Calculated properties

Si vacancy in Al2SiTe in I-42d was studied in r2SCAN+rVV10 with HSE06 band edges (remark: further charges may be stable), where its no-phonon line energy for hole trapping by the defect in charge state -1 equals 1.13 eV, its reorganization energy for hole capture by the q = -1 defect equals 0.43 eV, its average phonon energy ⟨ħω⟩ for hole trapping at a defect of charge -1 equals 19 meV, its S (Huang–Rhys, lower bound) for h⁺ capture at q = -1 equals 22.4, its classical hole capture barrier (q = -1) equals 0.29 eV and its PL peak position for radiative hole capture by the -1 charge state equals 0.70 eV.
Within r2SCAN, the (101) surface plane of orthorhombic La2Au in Pnma, no. 62 (terminated by La over Au) is found to have an isotropic surface stress f (tensile positive) of 1.2 N/m.